1. decomposition of surface-bound CH3 to surface-bound CH2 and hydrogen adatom on Ru(0001): rev-vdW-DF2 TS C···H distance (bond cleavage) 1.59 Å, transition-state imaginary-mode wavenumber with immobile slab atoms, sign dropped 828 cm-1, Q_ads^TS (Bader, net) -0.39 e, zero-point vibrational energy correction to the forward reaction barrier -0.13 eV